We ran r²SCAN+rVV10 on C$_{16}$H$_{15}$N$_{3}$O$_{4}$ (P$\bar{1}$) and found that its distance to the next valence band is 0.00 eV.
We ran r²SCAN+rVV10 on CaI2 (P-3m1) and found that its distance to the next valence band is 0.17 eV.
When ordered Cs$_{0.375}$Rb$_{0.5}$Na$_{0.125}$Cl (R$\bar{3}$m) is calculated with r²SCAN+rVV10, the distance to the next valence band is 0.00 eV.
We ran r²SCAN+rVV10 on Br$_{8}$CsSbZn$_{2}$ (R$\bar{3}$) and found that its distance to the next valence band is 0.00 eV.